formula & case & theory & remark & result \\
\hline
ligand dissociation step AlH$_2$(Me-amd)(ad) → AlH$_2$(ad) + Me-amd(ad) on copper (111) & Me-amd: N,N'-dimethylacetamidinate & r2SCAN+rVV10//rev-vdW-DF2 & the same calculation in rev-vdW-DF2 missed its lab check; DFT didn't follow the whole path; a reactant or product has no intact minimum & energy of the transition state relative to the gas-phase reactant -1.08 eV \\
Ta(CH$_3$)$_2$Cl$_2$(ads) → Ta(CH$_3$)Cl$_2$(ads) + CH$_3$(ads) on TaSi$_2$(10$\bar{1}$2) with Si termination & - & r2SCAN+rVV10//rev-vdW-DF2 & the same calculation in rev-vdW-DF2 missed its lab check; the surface itself rearranges; the saddle has no imaginary mode on a rigid slab; the saddle is mainly another motion than the bond's breaking & activation barrier from the adsorbed reactant 0.36 eV \\